Computed values

At the DD-PBE0 on HSE06 geometries level, interstitial F next to interstitial O in diamond cubic Si (space group Fd-3m) (charge 0, spin 1/2, about Cs symmetry, nucleus: Si with 4 Si at 2.31 to 2.37 Å and 1 F at 2.49 Å, 2.33 Å from the atom with the most spin) (remark: this charge is never the stable one; the isotropic part lacks core polarization) shows an isotropic ²⁹Si hyperfine coupling a of -49.7 MHz and an axial ²⁹Si hyperfine coupling b (A∥ = a + 2b) of -2.09 MHz.